First-principles data

| Compound | Case | Method | Remark | ΔV at s = 1.9 Å (vacuum above minus vacuum below) [V] | ΔV at s = 2.31 Å (vacuum above minus vacuum below) [V] | ΔV at s = 2.56 Å (vacuum above minus vacuum below) [V] |
|---|---|---|---|---|---|---|
| an α-In2Se3-type monolayer of In2Se3 | at +1% biaxial strain, uniform polarization reversal at fixed lattice, starting with the fourfold metal below and sixfold above, s is the path length over all atoms | r²SCAN+rVV10 | not checked against measurements | -0.65 | -0.32 | 0.00 |